Calculated properties

1. 2H-MoTe2 (P63/mmc) with Ta on 3.12% of the Mo sites (4.1×10²⁰ cm⁻³), bulk layered crystal, periodic array of neutral dopants, at the undoped r2SCAN+rVV10 lattice, no spin-orbit coupling: TASK on r²SCAN+rVV10 geometries (remark: not checked against measurements) scattering potential of the dopant for valence band holes (product of cell volume and r.m.s. matrix element, wave vector change 0.89 Å⁻¹, 0.13 eV from the band edge) 54 eV Å³